First-principles data

compound & space group & case & theory & result \\
\hline
trigonal LiAg2Cl6 & P321 & - & SevenNet-0 (machine-learned potential) & compression modulus 21 GPa \\
spinel CuV2S4 & - & pressurized to 4.5 GPa & HSEsol & net spin moment 0.43 μB per atom \\
monoclinic Pb4S2SeTe & Pm & (100) plane strained biaxially by +0.75% & LDA (VWN) & calculated lowest direct band-gap energy E_dir 0.411 eV \\
TiN & - & ε_[111] = +1.6%, uniaxial & PBE & DOS within ~0.2 eV of EF 0.431 states/eV per atom; Fermi velocity averaged over the Fermi surface 6.895 10⁵ m/s; strain energy per atom 3.019 meV/atom; applied uniaxial stress (σ > 0 for tension) 6.670 GPa \\